formula  symmetry  system  functional  remark  result
gaseous MoOFCl  -  name: chlorofluorooxomolybdenum  r2SCAN-D4//ωB97X-D3(BJ)  not checked against measurements  vertical ionization energy 9.48 eV; first adiabatic ionization energy 9.15 eV; electron affinity at the fixed neutral geometry 1.61 eV; adiabatic electron affinity 1.72 eV; VDE (anion) 1.78 eV
amorphous In-Zn-O with In:Zn = 5:1  -  O atom (bonded to 4 In; to 3 In without the defect; 2.52 Å from the defect) at interstitial H (charge -1; as H on metal; nearest metals In at 1.9 Å, In at 1.9 Å, In at 2.1 Å, In at 3.0 Å and In at 3.2 Å)  LAK on r2SCAN geometries  such values missed their lab check; a learned potential made the glass; usually not the lowest form at this charge  NQCC C_Q for ¹⁷O 2.54 MHz
Cu(C2H8N2)(OH)(H2O)2⁺ (aq)  -  square pyramidal, doublet, ligand bound by 2 amine N; ligand, in any protonation state: ethylenediamine  B3LYP-D4/C-PCM with no outer waters  -  bond length r(O-H) at the H bearing the most positive charge 0.972 Å; zero-point energy 460.9 kJ mol⁻¹; Cu coordination number 5
the aqueous cleavage of the Si-N bond of Si(NH2)2-NH in the ring Si(NH2)2NH(SiH2NH)2 (a cluster model of silicon nitride) by F⁻  -  3 further explicit waters, etchant at 1 mol/L, associative path  ωB97M-V/C-PCM//B3LYP-D4  this method missed its lab check; ωB97M-V's Si-N barriers are far below those from measured etch rates  maximum Gibbs energy rise from the reactants or any minimum to a later transition state at 25 °C 83.4 kJ mol⁻¹; log10 of the Eyring rate constant per bond (s⁻¹) at 25 °C and 1 M etchant -1.8
amorphous HfO2 with 6.7 OH per 100 Å² of surface  -  reaction pyrrole → NC4H4* + H* (by N-H scission), supercell area 1.19 nm², p_gas = 10 Pa  transition-state theory on ωB97M-V//r2SCAN+rVV10  r2SCAN+rVV10 missed its lab check on sticking probabilities; a higher saddle may lie on the way; an approximate top, which may be no true saddle; one patch of a glass that a learned potential made; the product can fall back, so it assumes a further step that takes 1 s; with estimated vibrations  log10(net TOF / s⁻¹) at 150 °C, without competing reactions -3.6; log10(net TOF / s⁻¹) at 250 °C, without competing reactions -5.4; log10(net TOF / s⁻¹) at 350 °C, without competing reactions -6.6; log10(net TOF / s⁻¹) at 450 °C, without competing reactions -7.4
5-layer stack of WS2 in AbA BaB CbC BaB AbA stacking  -  anion positions in capital letters, lowest atomic plane first  DFT (LDA)  not checked against measurements  E_VBM − E_vac (top side) -5.309 eV; conduction band edge with respect to the vacuum level above the slab -4.356 eV
amorphous-phase AlN  -  reaction Al-N + HF → Al-F + H-N of one molecule with one Al-N bond, one scissile bond of 2.09 Å picked for a low-energy TS, attacked Al centre bearing 4 N, departing N bearing 4 Al at 107°, 107° and 130° to the scissile bond  PBE0-D3(BJ) on r2SCAN+rVV10 geometries  a learned potential made the glass; the molecule falls apart with no barrier  calculated band gap E_g of the simulation cell (Γ point, product) 4.48 eV
a single In adatom on bare MgO(100)  -  unreacted with the surface  rev-vdW-DF2  the same calculation in r2SCAN+rVV10 missed its lab check  adsorption energy relative to the isolated gas-phase atom (positive = exothermic) 0.71 eV
α-alumina  -  copper replacing aluminum (CuAl), charge 0, spin 1, about C3 symmetry, nucleus: Al with 6 O at 1.84 to 1.98 Å, 3.24 Å from the atom with the most spin, mean of 3 alike  DFT-HSE06  -  ²⁷Al nuclear quadrupole coupling constant (NQCC) 2.14 MHz; quadrupolar asymmetry parameter η_Q 0.49; Voronoi spin population of the atom 0.001 electrons; d-orbital spin population in the atom's PAW sphere 0.001 electrons
tungsten  Im-3m  randomly distributed substitutional Si on W sites, N_defects/N_sites = 3.0/100  r2SCAN on PBEsol geometries  -  Fermi-level DOS per atom 0.38 states/(eV atom)
the reaction Cu(acac)2* → Cu(CH3C(O)CHC(CH2)O)(acac)* + H* on Al-terminated θ-CuAl2(001) precovered with 15.9 Al per nm²  -  1.83 nm² cell, acac: acetylacetonate  RPBE//rev-vdW-DF2  -  TS energy vs. gas-phase reactant -1.05 eV
Sc-doped, O-deficient tetragonal Hf0.5Zr0.5O2 (P42/nmc) with Sc on 6.25% of cation sites and compensating vacancies on 1.56% of O sites  -  film constrained in plane to the (111) net of the polar phase, biaxially strained by +2%, own lowest-energy orientation, alloy modeled by one Hf15Zr15Sc2O63 SQS  r2SCAN+rVV10  the tetragonal cell is distorted, and is tetragonal only on average  effective coordination of Sc atoms 6.0; mean Sc bond length 2.135 Å; effective coordination of Hf atoms 6.6; mean Hf bond length 2.134 Å; effective coordination of Zr atoms 6.4; mean Zr bond length 2.146 Å
CO adsorbed on Ir(111)  -  -  detailed balance with unit sticking on optB88-vdW//rev-vdW-DF2  the same calculation in rev-vdW-DF2 missed its lab check on binding energies  log10 of the desorption rate constant in s⁻¹ at 200 °C -6.0; log10 of the desorption rate constant in s⁻¹ at 300 °C -2.3; log10 of the desorption rate constant in s⁻¹ at 400 °C 0.4
cubic diamond (carbon)  -  substitutional chlorine dopant (ClC), charge -1, spin 1, about C2v symmetry, nucleus: C with 4 C at 1.48 to 1.56 Å, 1.48 Å from the atom with the most spin, mean of 4 alike  r2SCAN on HSE06 geometries  in a test radical the isotropic part was over 25% off the all-electron value  A_iso(¹³C) -12.4 MHz; anisotropic ¹³C HFC A_aniso (A∥ = A_iso + 2A_aniso) 0.51 MHz
gaseous Mo(OB(OSiH3)2)(OH)Cl4  -  -  ωB97X-D3(BJ)  -  μ 2.98 D
pre-reactive complex in the gas-phase reaction of HN(CH3)2 with Si(O)(OSiH3)3 to give CH3NHCH2 and Si(OH)(OSiH3)3  -  doublet; second reactant: a molecular model of a non-bridging oxygen, which is an Si-O radical; surface modeled: silica  r2SCAN-D4//ωB97X-D3(BJ)  not checked against measurements  H − H(separated reactants) at 298 K -96.5 kJ mol⁻¹
the reaction cyclo[CH(SiH)CHCHCHCH]* → (Cp)* + SiH* on Sc/Si-terminated ScSi(010) (axes c < a < b)  -  -  harmonic transition-state theory on RPBE//rev-vdW-DF2  the program warned about an electronic state; the saddle has no imaginary mode on a rigid slab  base-10 logarithm of the forward reaction rate constant in s⁻¹ at 200 °C 9.8; base-10 logarithm of the forward reaction rate constant in s⁻¹ at 300 °C 10.3; base-10 logarithm of the forward reaction rate constant in s⁻¹ at 400 °C 10.6; log10 of the reverse rate coefficient in s⁻¹ per surface site at 300 °C, for unit coverages of the reacting species -3.5
amorphous-phase ZrSiO4  -  reaction Zr-O + H2O → Zr-OH + H-O of one molecule with one Zr-O bond, at the barrier top, for one 2.07 Å bond chosen for a low TS, joining the attacked Zr (5 O neighbours) and the leaving O (3 Zr neighbours, at 99° and 155° to the bond)  r2SCAN+rVV10  a learned potential made the glass; other bonds change too; the attacked bond doesn't fully break  imaginary frequency ω_i of the unstable mode in an otherwise rigid glass 635 cm⁻¹; Zr(attacked)–O(leaving) distance 2.21 Å; Zr(attacked)–O(molecule) distance 2.41 Å; interatomic distance between the reacting molecule's O and the migrating H 1.21 Å; leaving O–transferred H separation 1.24 Å
rutile TaO2  P42/mnm  r2SCAN structure  HSE06 + Boltzmann transport with a constant mean free path  the same calculation in r2SCAN missed its lab check; the lattice has imaginary phonons at 295 K in one or more functionals; so anisotropic that a polycrystal's value can lie far from the mean  initial slope dρ_H/dB of the ordinary Hall resistivity for B ∥ a at 295 K (negative if electron-like) -2.90 ×10⁻¹⁰ m³/C; low-field ordinary R_H (295 K, H ∥ c) -14.0 ×10⁻¹⁰ m³/C; low-field ordinary Hall constant at 295 K, averaged over field directions (positive if hole-like) -6.61 ×10⁻¹⁰ m³/C
NiSi(010) (clean surface, Pnma indexing, b = shortest axis)  -  Si atom (bonded to 2 H and 2 Cl, and to Si of the surface) of intact adsorbed SiH2Cl2, adsorbate coverage of 0.89 per nm²  r2SCAN ΔSCF on r2SCAN+rVV10 geometries  not checked against measurements; the thin slab distorts; the surface is metastable, as it has a lower form; at best metastable, as a reacted form is lower  E_B(Si 2p3/2) + Φ(adsorbate-free surface) − E_B(Si 2p3/2, Si bonded to 2 H and 2 Cl in SiH2Cl2 gas) -3.52 eV; Si 2p3/2 initial-state CLS (vs. Si bonded to 2 H and 2 Cl in gas-phase SiH2Cl2, adsorbate-free surface work function added) -0.10 eV; final-state (screening) part of the Si 2p3/2 shift (relative to Si bonded to 2 H and 2 Cl in gaseous SiH2Cl2, after adding the adsorbate-free surface's work function) -3.42 eV
clean (111) surface of copper  -  reaction SiMe3(OMe) → SiMe3* + OMe* (SiMe3(OMe) = methoxytrimethylsilane), supercell area 0.88 nm², p_gas = 10 Pa  transition-state theory on r2SCAN+rVV10  this method missed its lab check on sticking probabilities; with estimated vibrations  log10(ν / s⁻¹) of the reaction out of the adsorbed state at 250 °C 11.6; log10 of the first-order rate constant for reaction of the adsorbed species, in s⁻¹, at 250 °C -1.5
gas-phase reaction Sr(OH)2 → Sr(OH) + OH  -  -  a collision-limit estimate on ωB97M-V//PBE0-D3(BJ)  not checked against measurements  maximum possible log10 k∞ at 200 °C, k∞ in s⁻¹ -31.7; maximum possible log10 k∞ at 300 °C, k∞ in s⁻¹ -23.2; maximum possible log10 k∞ at 400 °C, k∞ in s⁻¹ -17.3
aluminum  Fm-3m  substitutional Hf on the Al site at the 1/2⟨110⟩ 60° dislocation, b = 1/2⟨110⟩, line direction ⟨110⟩, slip plane (111), defect spacing of 8.5 Å along the line  DFT-PBEsol  the same calculation in r2SCAN missed its lab check  dislocation binding energy E_b (E_b > 0 means attraction) 0.14 eV
the gas-phase dissociation Sn(SMe)4 → Sn(SMe)3 + SMe  -  -  ωB97M-V//ωB97X-D3(BJ)  not checked against measurements  bond dissociation energy (BDE) at 0 K 2.81 eV